Computed values

When Ca₂Tl₂O₅ (space group #12) is calculated with r²SCAN, the net spin moment is 0.0 Bohr magnetons per atom. We ran r²SCAN on Hf₇Cs₂O₁₅(110) surface (space group #12) and found that its surface energy per unit area is 0.9 J m-2. We ran HSE06 on Li3AuCdAlAs3 (space group C2221) and found that its net spin moment is 0.0 Bohr magnetons per atom. We ran r2SCAN+rVV10 on BeSrI₄(321) surface (space group #141) and found that its surface energy per unit area is 0.2 J m-2. When AlAgSe₂ (space group #19) is calculated with r2SCAN+rVV10, the B_0 is 53 GPa. When Sn₆Hg (space group #63) is calculated with r2SCAN+rVV10, the B_0 is 43 GPa. We ran r2SCAN+U on V₂BaLiSi₄O₁₂ (space group #11) and found that its atomic volume is 11 Å³/atom. We ran HSE06+D3 on Bi₂SrNa₄ (space group #166) and found that its computed E_g^dir is 0.67 eV, its volumetric mass density is 4.94 g/cm³ and its formation energy ΔE_cp relative to the most competing phases is 38 meV per atom. When WO₃ (space group #161) is calculated with r²SCAN, the net spin moment is 0.0 Bohr magnetons per atom. We ran r²SCAN on BeSiP₂ (space group #122) and found that its κ_ph,a (300 K, r2SCAN BTE) is 124.00 W/(m·K), its lattice contribution to the thermal conductivity along b at 300 K (Boltzmann transport, r2SCAN meta-GGA) is 124.00 W/(m·K), its lattice thermal conductivity along [001] at 300 K obtained by solving the BTE with r2SCAN force constants is 131.02 W/(m·K), its κ-weighted median phonon MFP (r2SCAN, BTE, 300 K) is 639.0 nm, its isotope-pure κ_ph at T = 300 K, averaged over directions (BTE, r2SCAN) is 128.64 W/(m·K) and its four-phonon (4ph) share of scattering among the phonons responsible for heat transport at 300 K from the Peierls–Boltzmann equation in r2SCAN is 5.1 %. When BPH₆(21-31) surface (space group #146) is calculated with r2SCAN+rVV10, the surface energy per unit area is 0.2 J m-2. We ran r2SCAN+rVV10 on the (100) surface of Zn6Ga2Sb4Te5 (space group P21) and found that its surface energy per unit area is 0.5 J m-2. When Li3Mg2ZnAs3 (space group Imm2) is calculated with a fit to the RPA's screening (on r2SCAN's bands), the screening wave vector is 1.15 Å⁻¹. When TiHfLa₂O₄N₂ (space group #7) is calculated with r²SCAN, the B_0 is 175 GPa. We ran r²SCAN on NaMnAs (space group P4/nmm) and found that its volumetric mass density is 4.14 g/cm³, its formation energy ΔE_cp relative to the most competing phases is -174 meV per atom and its E_coh is 3.08 eV/atom. In the lab, it shows a density of 4.09 g/cm³ (Cu2Sb type, measured density). We ran r²SCAN on Ta5W2Mo2B2 (space group Cmmm) and found that its atomic volume is 15 Å³/atom. When VAlMg₂N₄ (space group #82) is calculated with r2SCAN+rVV10, the atomic volume is 12 Å³/atom. When BeGeN₂ (space group #33) is calculated with TASK, the computed energy difference ΔE_g between the smallest direct and fundamental band gaps in TASK is 0.00 eV. We ran r²SCAN on In₂ZnCo (space group #136) and found that its G-modulus is 51 GPa and its Young modulus is 129 GPa. We ran r2SCAN, for the best-conducting or the mean polarisation on Hf₃GeN (space group #63) (remark: above a zero of ε1 at 1.27 eV that is too damped to count) and found that its E_pl of the lowest plasmon mode (best-conducting or average polarization) is 19.62 eV. We ran r2SCAN+rVV10 on Si3B4O12 (space group C2) and found that its formation enthalpy is -2.8 eV/atom. When Ga₂InAg₃Se₆ (space group #82) is calculated with r2SCAN+rVV10, the B_0 is 57 GPa. We ran Boltzmann equation in r2SCAN on CoRh3O6 (space group R3) (temperature: 300) and found that its directionally averaged lattice contribution to the thermal conductivity at 300 K (DFT, r2SCAN) is 52.8 W/(m·K), its κ_lat along the lowest-conductivity axis (T = 300 K, BTE, r²SCAN) is 52.30 W/(m·K), its max/min LTC anisotropy at 300 K (DFT-r2SCAN + BTE) is 1.03, its mean relative spectral width of the phonon modes at 300 K from Boltzmann transport theory at the r²SCAN level is 0.40 % and its ratio of coherence conductivity κ_c to total lattice thermal conductivity κ_L at 300 K (BTE with the r2SCAN functional) is 0.00 %. When IrAlSr₂AsO₃ (space group #129) (spin-orbit: if heavy) is calculated with Eliashberg theory (on r2SCAN's linear response, with PBEsol's spin-orbit correction), the isotropic Migdal–Eliashberg critical temperature is 6.4 K, the anisotropic Eliashberg Tc with the r2SCAN functional (incl. SOC correction, if any) is 6.7 K, the EPC constant λ is 1.10, the logarithmic average phonon frequency ω_log in r2SCAN, including any spin-orbit correction is 8.3 meV, the Sommerfeld coefficient γ (r2SCAN, SOC-corrected where applicable) is 6.56 mJ/(mol K²) and the r2SCAN London penetration depth λ_L in the clean limit, including any SOC correction is 123 nm.